{"compound": "glaserite-type K3ErV2O8", "space_group": "#164", "method": "r2SCAN shifted to the HSE06 gap", "remark": "4f levels left out", "onset of direct absorption at 1 per μm [eV]": 5.10, "theoretical onset above band gap [eV]": 0.12, "onset of direct absorption at 10 per μm [eV]": 5.39, "direct absorption at 589 nm [per μm]": 0.00, "efficiency of an ideal solar cell 0.5 μm thick by direct absorption [%]": 0.0}
{"compound": "Cr1 La2 O7 Sb1", "space_group": "#74", "method": "r2SCAN+U shifted to the HSE06 gap", "onset of direct absorption at 1 per μm [eV]": 4.21, "theoretical onset above band gap [eV]": 1.02, "onset of direct absorption at 10 per μm [eV]": 5.49, "direct absorption at 589 nm [per μm]": 0.00, "efficiency of an ideal solar cell 0.5 μm thick by direct absorption [%]": 0.0}
{"compound": "La2AtBr5", "space_group": "Pm", "method": "r2SCAN shifted to the HSE06 gap + spin-orbit coupling", "onset of direct absorption at 1 per μm [eV]": 3.41, "theoretical onset above band gap [eV]": 0.04, "onset of direct absorption at 10 per μm [eV]": 3.74, "direct absorption at 589 nm [per μm]": 0.00, "efficiency of an ideal solar cell 0.5 μm thick by direct absorption [%]": 1.7}
{"compound": "K4NaI5", "space_group": "R-3m", "method": "r2SCAN+rVV10 shifted to the HSE06 gap", "onset of direct absorption at 1 per μm [eV]": 4.94, "theoretical onset above band gap [eV]": 0.03, "onset of direct absorption at 10 per μm [eV]": 5.78, "direct absorption at 589 nm [per μm]": 0.00, "efficiency of an ideal solar cell 0.5 μm thick by direct absorption [%]": 0.0}
{"compound": "Br7 Mg2 Tl3", "space_group": "#65", "method": "r2SCAN shifted to the HSE06 gap + spin-orbit coupling", "onset of direct absorption at 1 per μm [eV]": 3.93, "theoretical onset above band gap [eV]": 0.35, "onset of direct absorption at 10 per μm [eV]": 4.30, "direct absorption at 589 nm [per μm]": 0.00, "efficiency of an ideal solar cell 0.5 μm thick by direct absorption [%]": 0.1}
{"compound": "Br6 Sr1 Tb1 Tl1", "space_group": "#163", "method": "r2SCAN+rVV10 shifted to the HSE06 gap", "remark": "4f levels left out", "onset of direct absorption at 1 per μm [eV]": 4.82, "theoretical onset above band gap [eV]": 0.27, "onset of direct absorption at 10 per μm [eV]": 5.03, "direct absorption at 589 nm [per μm]": 0.00, "efficiency of an ideal solar cell 0.5 μm thick by direct absorption [%]": 0.0}
{"compound": "C32H30Cu2N6O6", "space_group": "#2", "method": "r2SCAN+rVV10 shifted to the HSE06 gap", "onset of direct absorption at 1 per μm [eV]": 3.55, "theoretical onset above band gap [eV]": 0.03, "onset of direct absorption at 10 per μm [eV]": 4.87, "direct absorption at 589 nm [per μm]": 0.00, "efficiency of an ideal solar cell 0.5 μm thick by direct absorption [%]": 0.2}
{"compound": "Bi1 In1 O3", "space_group": "#62", "method": "r2SCAN shifted to the HSE06 gap", "onset of direct absorption at 1 per μm [eV]": 3.97, "theoretical onset above band gap [eV]": 0.28, "onset of direct absorption at 10 per μm [eV]": 4.20, "direct absorption at 589 nm [per μm]": 0.00, "efficiency of an ideal solar cell 0.5 μm thick by direct absorption [%]": 0.1}
{"compound": "Sr3Ga3Ge2NbO14", "space_group": "P321", "method": "r2SCAN shifted to the HSE06 gap", "onset of direct absorption at 1 per μm [eV]": 5.24, "theoretical onset above band gap [eV]": 0.09, "onset of direct absorption at 10 per μm [eV]": 5.38, "direct absorption at 589 nm [per μm]": 0.00, "efficiency of an ideal solar cell 0.5 μm thick by direct absorption [%]": 0.0}
{"compound": "C14H14N4O4", "space_group": "#2", "method": "r2SCAN+rVV10 shifted to the HSE06 gap", "onset of direct absorption at 1 per μm [eV]": 3.21, "theoretical onset above band gap [eV]": 0.07, "onset of direct absorption at 10 per μm [eV]": 4.08, "direct absorption at 589 nm [per μm]": 0.00, "efficiency of an ideal solar cell 0.5 μm thick by direct absorption [%]": 1.9}
{"compound": "C10H5BrF6O3S", "space_group": "#2", "method": "r2SCAN+rVV10 shifted to the HSE06 gap", "onset of direct absorption at 1 per μm [eV]": 4.03, "theoretical onset above band gap [eV]": 0.09, "onset of direct absorption at 10 per μm [eV]": 4.19, "direct absorption at 589 nm [per μm]": 0.00, "efficiency of an ideal solar cell 0.5 μm thick by direct absorption [%]": 0.0}
{"compound": "Ge1 Mn1 O5 Y1", "space_group": "#2", "method": "r2SCAN+U shifted to the HSE06 gap", "onset of direct absorption at 1 per μm [eV]": 3.33, "theoretical onset above band gap [eV]": 0.21, "onset of direct absorption at 10 per μm [eV]": 4.37, "direct absorption at 589 nm [per μm]": 0.00, "efficiency of an ideal solar cell 0.5 μm thick by direct absorption [%]": 1.9}
{"compound": "Cs3 P1 S7 Sn1", "space_group": "#2", "method": "r2SCAN+rVV10 shifted to the HSE06 gap", "onset of direct absorption at 1 per μm [eV]": 3.40, "theoretical onset above band gap [eV]": 0.25, "onset of direct absorption at 10 per μm [eV]": 3.60, "direct absorption at 589 nm [per μm]": 0.00, "efficiency of an ideal solar cell 0.5 μm thick by direct absorption [%]": 1.7}
{"compound": "Bi2 F6 O2", "space_group": "#64", "method": "r2SCAN+rVV10 shifted to the HSE06 gap", "onset of direct absorption at 1 per μm [eV]": 4.00, "theoretical onset above band gap [eV]": 0.15, "onset of direct absorption at 10 per μm [eV]": 4.09, "direct absorption at 589 nm [per μm]": 0.00, "efficiency of an ideal solar cell 0.5 μm thick by direct absorption [%]": 0.0}
{"compound": "Au4BrCl3", "space_group": "Cmm2", "method": "r2SCAN+rVV10 shifted to the HSE06 gap", "onset of direct absorption at 1 per μm [eV]": 3.17, "theoretical onset above band gap [eV]": 0.40, "onset of direct absorption at 10 per μm [eV]": 3.77, "direct absorption at 589 nm [per μm]": 0.00, "efficiency of an ideal solar cell 0.5 μm thick by direct absorption [%]": 3.9}
{"compound": "Br4 Mn1 Rb2", "space_group": "#139", "method": "r2SCAN+U+rVV10 shifted to the HSE06 gap", "onset of direct absorption at 1 per μm [eV]": 5.10, "theoretical onset above band gap [eV]": 0.48, "onset of direct absorption at 10 per μm [eV]": 5.28, "direct absorption at 589 nm [per μm]": 0.00, "efficiency of an ideal solar cell 0.5 μm thick by direct absorption [%]": 0.0}